DFT results

## HF on am-HfO₂ with a surface OH concentration of 6.7×10¹⁴ cm⁻², intact molecule, surface coverage 0.84 nm^-2
HSE06-D3//r²SCAN+rVV10 results
remark: not checked against measurements; partly dissociated, with a bond stretched by over 18%; one small patch, and a learned potential made the glass; at best metastable, as a reacted form is lower in r2SCAN+rVV10
adsorption energy, negative when adsorption is favourable: -0.95 eV

## atomic O adsorbed on amorphous Al2O3 with 7.2 F per nm², coverage 0.90 per nm²
r²SCAN+rVV10 results
remark: not checked against measurements; one small patch, and a learned potential made the glass; the surface is metastable, as it has a lower form; a bond of the surface opens
adsorption energy, negative when adsorption is favourable: -2.16 eV
E(adsorbate/surface) − E(surface) − ½E(O₂): 0.67 eV

## PCl₃ on the bare NiAl(110) surface, intact molecule, surface coverage 1.08 nm^-2
rev-vdW-DF2 results
remark: the same calculation in r2SCAN+rVV10 missed its lab check; at best metastable, as a reacted form is lower in r2SCAN+rVV10
adsorption energy, negative when adsorption is favourable: -1.12 eV

## single-atom Cl adsorbate on the Mo(110) facet
rev-vdW-DF2 results
remark: this method missed its lab check
surface binding energy of the adsorbate, E_b (negative if bound): -4.42 eV
formation energy ΔE_f with respect to gaseous HCl and H₂: -2.14 eV

## AsMe3 adsorbed on bare Cu(111), intact molecule, surface coverage 1.14 nm^-2
r²SCAN+rVV10 results
remark: this method missed its lab check
adsorption energy, negative when adsorption is favourable: -1.46 eV

## SiMe3(OH) adsorbed on bare Ru(0001), intact molecule, surface coverage 0.99 nm^-2
vdW-DF2 results
remark: the same calculation in r2SCAN+rVV10 missed its lab check
adsorption energy, negative when adsorption is favourable: -0.69 eV

## CH₄ on Ge(100)-(2×1) where every dimer carries one OH on one atom and one H on the other, the OH always on the same side of the row, intact molecule, surface coverage 0.78 nm^-2
rev-vdW-DF2//r²SCAN+rVV10 results
remark: not checked against measurements
adsorption energy, negative when adsorption is favourable: -0.13 eV

## TiCl4 adsorbed on hydroxylated monoclinic ZrO2(-111), with 4.5 bridging OH per nm², coverage 0.75 per nm², intact
ωB97M-V//r²SCAN+rVV10 results
remark: not checked against measurements; a bond of the surface opens
adsorption energy, negative when adsorption is favourable: -3.04 eV

## NH2 adsorbed on bare cubic TaN(100), distorted, coverage 0.65 per nm², intact
r²SCAN+rVV10 results
remark: this method missed its lab check; the thin slab distorts; the surface is metastable, as it has a lower form
adsorption energy, negative when adsorption is favourable: -3.73 eV

## HF adsorbed on fluorinated bixbyite Y₂O₃(111) with 3.1 bridging F per nm², intact molecule, surface coverage 0.52 nm^-2
rev-vdW-DF2//r²SCAN+rVV10 results
remark: not checked against measurements; at best metastable, as a reacted form is lower in r2SCAN+rVV10
adsorption energy, negative when adsorption is favourable: -1.02 eV

## InMe3 adsorbed on Si0.5Ge0.5(100), with OH on each dimer's Si and H on its Ge, on alternate sides of the row, intact molecule, surface coverage 0.82 nm^-2
rev-vdW-DF2//r²SCAN+rVV10 results
remark: not checked against measurements; one random arrangement of the alloy; at best metastable, as a reacted form is lower in r2SCAN+rVV10
adsorption energy, negative when adsorption is favourable: -0.90 eV

## thiophene adsorbed on hydroxylated anatase TiO2(001), with 4.7 terminal OH per nm², intact molecule, surface coverage 0.78 nm^-2
RPBE-D3//r²SCAN+rVV10 results
remark: not checked against measurements; the real surface's reconstruction is left out
adsorption energy, negative when adsorption is favourable: -0.58 eV

## H adatom on the bare β-Mo₂N(001) surface, coverage of 0.69 × 10¹⁴ cm⁻²
vdW-DF2 results
remark: the same calculation in r2SCAN+rVV10 missed its lab check; the surface is metastable, as it has a lower form
adsorption energy, negative when adsorption is favourable: -2.57 eV
E(adsorbate/surface) − E(surface) − ½E(H₂): -0.12 eV

## O₃/amorphous SiO₂ adsorption system, dried surface with strained, exposed silicon and 1.4 free OH per nm², intact molecule, surface coverage 0.69 nm^-2
rev-vdW-DF2//r²SCAN+rVV10 results
remark: the same calculation in r2SCAN+rVV10 missed its lab check; one small patch, and a learned potential made the glass; the surface is metastable, as it has a lower form
adsorption energy, negative when adsorption is favourable: -0.62 eV

## NbCl₅ on the 2×1 reconstructed Si(100) surface terminated by one H per dimer atom, intact molecule, surface coverage 0.85 nm^-2
HSE06-D3//r²SCAN+rVV10 results
remark: not checked against measurements
adsorption energy, negative when adsorption is favourable: -0.96 eV

## CH₃CH₂CH₃* on Si-terminated TiSi(210) (cell axes b < c < a)
optB88-vdW//rev-vdW-DF2 results
remark: the same calculation in rev-vdW-DF2 missed its lab check
surface binding energy of the adsorbate, E_b (negative if bound): -0.49 eV
formation energy ΔE_f with respect to gaseous CH₄ and H₂: 0.85 eV